r²SCAN run on PdTi₃C (Cmcm, orthorhombic) finished: electrons per atom (filled shells, Ti 3d) = 2.8, band centre from the Fermi level (filled shells, Ti 3d) = -1.95 eV, electrons per atom (filled shells, Pd 4d) = 9.2, band centre from the Fermi level (filled shells, Pd 4d) = -3.88 eV, electrons per atom (filled shells, C 2p) = 3.4, band centre from the Fermi level (filled shells, C 2p) = -3.46 eV
r2SCAN+rVV10 run on IrCuRb₂Cl₆ (P-3m1, trigonal) finished: electrons per atom (filled shells, Cl 3p) = 5.5, band centre from the valence band top (filled shells, Cl 3p) = -4.31 eV